PBEsol, harmonic gives ordered Cs0.5Rb0.5AuI3 (space group I-4m2) (element: Rb) a single-axis r.m.s. vibration amplitude of rubidium at 298 K calculated with the PBEsol functional of 0.393 Å.